First-principles data

Formula; Symmetry; Theory; D_calc [g/cm^3]; Average nearest-neighbour interatomic distance [angstrom]; Unit-cell edge length a [angstrom]; c [angstrom]; Average distance from the Sn site to its 4 nearest neighbors [angstrom]
PbSnGe2; P3m1; GGA-PBE; 6.209; 2.722; 4.467; 21.88; 2.712